DFT results

When the reaction O-Ti(OMe)3* + H2O → O-Ti(OH)(OMe)2* + MeOH (co-reactant's ligand exchange; following O-H* + Ti(OMe)4 → O-Ti(OMe)3* + MeOH; the grafted Ti is bonded to one O and one OH of the surface) on α-cristobalite SiO2(101) with 4.9 single silanols per nm² (1.63 nm² cell) is calculated with transition-state theory on RPBE//r2SCAN+rVV10 (remark: r2SCAN+rVV10 missed its lab check on barriers), the log10 of the rate of crossing the barrier in s⁻¹ (from the gas at 1 Torr, per free site, 200 °C) is 1.8, the log10 of the rate of crossing the barrier in s⁻¹ (from the gas at 1 Torr, per free site, 300 °C) is 1.7, the log10 of the rate of crossing the barrier in s⁻¹ (from the gas at 1 Torr, per free site, 400 °C) is 1.6, the log10 of the rate constant of crossing the barrier in s⁻¹ (from the adsorbed state, 100 °C) is 9.9, the log10 of the rate constant of crossing the barrier in s⁻¹ (from the adsorbed state, 200 °C) is 10.3 and the log10 of the rate constant of crossing the barrier in s⁻¹ (from the adsorbed state, 300 °C) is 10.6.